First-principles data

Within r²SCAN+D3(BJ), monoclinic Hf1 S2 Se2 W1 [#6] (using the WMoS2Se2 cell parameters) is found to have a N(E) within ~0.4 eV of E_F of 0.451 states/eV per atom.